First-principles data

- N vacancy near the Si3N4/polar-Al0.25Ga0.75N interfaces, 5.9 Å into the Al0.25Ga0.75N from interface 2 (N-face (000-1) Al0.25Ga0.75N against Si3N4), site bonded to 2 Al + 2 Ga: HSE (remark: one site in one model; shallow levels aren't counted) lowest-energy charge state with the Fermi level at the Al0.25Ga0.75N valence band edge 1 e, equilibrium charge state with E_F at the conduction band edge of Al0.25Ga0.75N -1 e